1. Si-I, substitutional manganese impurity, charge 0, spin 3/2, about C3v symmetry, nucleus: Mn with 4 Si at 2.42 to 2.48 Å, part of the defect and with the most spin: DD-PBE0 on HSE06 geometries (remark: not checked against measurements; may be spin-contaminated; rough, as it's sensitive to the k-mesh) quadrupole coupling eQVzz/h of ⁵⁵Mn -67.9 MHz